{"formula": "reaction Rh(hfac)(CO)2* → Rh(hfac)(CO)* + CO* on Rh(211) precovered with 4.5 Si per nm²", "case": "1.78 nm² cell, hfac: hexafluoroacetylacetonate", "xc": "harmonic transition-state theory on RPBE//rev-vdW-DF2", "remark": "DFT didn't follow the whole path; may be too fast, as any rise to the separated fragments isn't counted", "log10 of the forward rate constant in s⁻¹ at 200 °C": 11.5, "log10 of the forward rate constant in s⁻¹ at 300 °C": 11.8, "log10 of the forward rate constant in s⁻¹ at 400 °C": 12.1, "base-10 logarithm of the reactive sticking coefficient at 300 °C": -4.2}
{"formula": "Co(CO)3(NO)/O3 thermal ALD process for Co on Co(0001)", "case": "doses: 10 Pa for 2 s then 100 Pa for 10 s, with 5 s purges", "xc": "a mean-field microkinetic model on RPBE//rev-vdW-DF2 (worse than guessing on published processes)", "remark": "this model missed its lab check; the growth of metal is probably false, as such processes give oxides; the model has no sink for the precursor's carbon, so any that stays limits growth; no sign that the precursor is stable", "ALD process window, max. temperature (50–400 °C scanned) [°C]": 275}
{"formula": "(In, Mo) co-doped anatase TiO2 (2 In_Ti + 1 Mo_Ti in 16 f.u.)", "case": "lowest arrangement found, stress-free, space group P-4m2, the ideal anatase cell's axes a ≤ b", "xc": "DFT-LDA", "remark": "not checked against measurements", "unit-cell edge length a [Å]": 3.766, "unit cell parameter b [Å]": 3.766, "c [Å]": 9.751, "formula-unit volume [Å3]": 34.57}
{"formula": "the gas-phase oxidative addition Ir(hfac)(CO)2 + CH4 → IrH(hfac)(CH3)(CO)2", "case": "hfac: hexafluoroacetylacetonate", "xc": "ωB97M-V//ωB97X-D3(BJ)", "remark": "this method missed its lab check on transition metals' reaction enthalpies", "reaction enthalpy ΔHr (298 K) [kJ/mol]": 39.7, "free enthalpy of reaction ΔrG at 100 °C and 1 bar [kJ/mol]": 90.3, "free enthalpy of reaction ΔrG at 200 °C and 1 bar [kJ/mol]": 104.1, "free enthalpy of reaction ΔrG at 300 °C and 1 bar [kJ/mol]": 117.7, "free enthalpy of reaction ΔrG at 400 °C and 1 bar [kJ/mol]": 131.1}
{"formula": "amorphous gallium zinc oxide with an atomic Ga:Zn ratio of 1:1", "case": "O atom (bonded to 1 Ga and 2 Zn; 3.05 Å from the defect) at an O vacancy (charge 0; the missing O was bonded to 1 Ga and 3 Zn; nearest metals Zn at 1.6 Å, Ga at 1.6 Å, Zn at 1.8 Å, Ga at 3.0 Å and Zn at 3.0 Å)", "xc": "r2SCAN meta-GGA", "remark": "not checked against measurements; a learned potential made the glass; with the core hole its sign may differ", "initial-state O 1s core-level shift (CLS) from the mean O binding energy in the defect-free film [eV]": -0.67, "initial-state ΔBE(O 1s) vs. the same atom without the defect [eV]": 0.01}
{"formula": "gas-phase dissociative ionization e⁻ + MoO2(NEtMe) → MoO(NEtMe) + O⁺ + 2 e⁻", "xc": "CCSD(T)//ωB97X-D3(BJ)", "remark": "not checked against measurements; a large triples correction", "0 K thermochemical threshold energy [eV]": 20.25}
{"formula": "intermediate minimum on the potential energy surface for the gas-phase ligand exchange Ta(CH3O)5 + AlCl3 → Ta(CH3O)4Cl + Al(CH3O)Cl2", "case": "singlet, with both the old and the new bonds", "xc": "PW6B95-D3(BJ)//ωB97X-D3(BJ)", "remark": "not checked against measurements", "ΔH(298 K) relative to separated reactants [kJ/mol]": -212.6}
{"formula": "W_Ga-H complex near the a-Al2O3/a-InGa3Zn2O8 interface", "case": "6.4 Å into the amorphous InGa3Zn2O8 from interface 1", "xc": "HSE06 hybrid DFT", "remark": "one site in one model; the glass itself may hold the carrier; includes a wider rearrangement of the stack; an unsure charge correction; not checked against measurements", "Fermi level above the amorphous InGa3Zn2O8 VBM at which charge states +4 and +3 have equal formation energy [eV]": 2.45}
{"formula": "In-Ga-Zn oxide (amorphous, 5:1:6 metal atomic ratio)", "case": "O atom (bonded to 1 In, 1 Ga and 1 Zn; 2.78 Å from the defect) at an O vacancy holding one H (charge -1; as H on metal; the missing O was bonded to 1 In, 1 Ga and 2 Zn; nearest metals Ga at 1.5 Å, Zn at 1.9 Å, In at 2.0 Å, Zn at 2.7 Å and Zn at 2.8 Å)", "xc": "LAK on r2SCAN geometries", "remark": "such values missed their lab check; a learned potential made the glass; it may ionize in a larger cell; metals trap two of the electrons, and in HSE06 such forms are almost never as stable as charge +1", "¹⁷O quadrupole coupling constant (C_Q) [MHz]": 3.67}
{"formula": "bare MgO(100) surface", "case": "Hf atom (in a molecule with no bond to the surface; bonded to 3 N and 5 C) of intact adsorbed HfCp(NMe2)3, coverage 0.71 per nm²", "xc": "HSE06 ΔSCF on r2SCAN+rVV10 geometries", "remark": "its lab check passed, but had no case like this; its calibration, in a metal, may not carry over; less sure for a transition metal in a compound", "Hf 4f7/2 binding energy (referenced to the vacuum level of the adsorbate-free surface, calibrated to one measured line) [eV]": 20.86}
{"formula": "ferroelectric LiTaO3", "sg": "R3c, #161", "case": "Pd at the Ta position (Pd_Ta)", "xc": "HSE06 hybrid DFT", "remark": "a charge may not be stable", "emission linewidth at 300 K for hole capture by the -2 charge state [eV]": 0.74}
{"formula": "Ru(cyclo[CCHCHCHCHCH]) adsorbed on Al/Ru-terminated RuAl(110)", "xc": "r2SCAN+rVV10//rev-vdW-DF2", "remark": "the same calculation in rev-vdW-DF2 missed its lab check; an adsorbate's ring lies on the surface, and has nearly left its metal; the slab's lower magnetic state isn't used", "E_f [reference phases: Ru(s), CH4(g), H2(g)] [eV]": 6.75}
{"formula": "Nb at an Ru site in a-Ru50Zr50", "case": "mean over sites", "xc": "r2SCAN meta-GGA", "remark": "a learned potential made the glass", "Bader partial charge of niobium [e]": 0.21, "VB(Nb) [Å3]": 18.6, "magnetic moment of the niobium atom, m(Nb) [μB]": 0, "dNN of Nb [Å]": 2.46}
{"formula": "diamond-cubic Ge", "sg": "Fd-3m", "case": "As on Ge's site next to a vacancy of Ge, net spin 1 μB at charge 0 and 0 μB at charge -1", "xc": "DD-r2SCAN", "remark": "the spin is unsure; depends on the cell's size; such barriers missed their lab check, and real ones can be far lower", "electron capture barrier from Marcus theory (initial charge state 0) [eV]": 0.78, "Marcus hole-capture barrier, q = -1 [eV]": 0.03}
{"formula": "a Si dangling bond (backed by three C) near the interface of SiO2 on 4H-SiC(11-20)", "case": "0.8 Å into the 4H-SiC from interface 1, total charge 0, reaction: Si-H + H′2 → Si-H′ + HH′", "xc": "HISS + transition-state theory with a kT/h prefactor", "remark": "one path at one site in one model; an end point may not be fully relaxed; the products have a lower arrangement; the same calculation in HSE06 missed its lab check", "zero-point-corrected log10 of the reverse reaction rate in s⁻¹ at 125 °C": -21.1, "zero-point-corrected log10 of the reverse reaction rate in s⁻¹ at 400 °C": -7.0}
{"formula": "beta-Si3N4", "sg": "P63/m, #176", "case": "As at the Si position (As_Si), charge -3, As relaxed off the site, like an interstitial beside a vacancy, no free-carrier scattering, 1e20 defects/cm³", "xc": "r2SCAN + T-matrix and Boltzmann transport", "remark": "this method missed its lab check on dopants that give free carriers; the defect's scattering is probably a little low; this method makes the pure crystal's conductivity far too high", "mean phonon-defect scattering rate τ⁻¹ at 2 THz from the force-constant perturbation VK alone [ns⁻¹]": 1.1, "mean phonon-defect scattering rate τ⁻¹ at 3 THz from the force-constant perturbation VK alone [ns⁻¹]": 13, "mean phonon-defect scattering rate τ⁻¹ at 4 THz from the force-constant perturbation VK alone [ns⁻¹]": 45, "mean phonon-defect scattering rate τ⁻¹ at 6 THz from the force-constant perturbation VK alone [ns⁻¹]": 200, "mean phonon-defect scattering rate τ⁻¹ at 8 THz from the force-constant perturbation VK alone [ns⁻¹]": 220, "mean phonon-defect scattering rate τ⁻¹ at 12 THz from the force-constant perturbation VK alone [ns⁻¹]": 210}